First-principles data

B-Ta2O5 in C2/c, interstitial Cu; DD-RSH-CAM (remark: further charges may be stable); ZPL energy for hole capture by the +1 charge state 4.23 eV; Franck-Condon shift d_FC for capture of a hole by a center of charge +1 1.36 eV; average vibrational quantum for hole capture by a center of charge +1 54 meV; classical barrier ΔE_b for non-radiative hole capture in the +1 charge state 1.51 eV; PL band maximum ħω_max for radiative capture of a VBM hole in charge state +1 2.87 eV; full width at half maximum of the emission band at room temperature for hole capture at charge +1 0.72 eV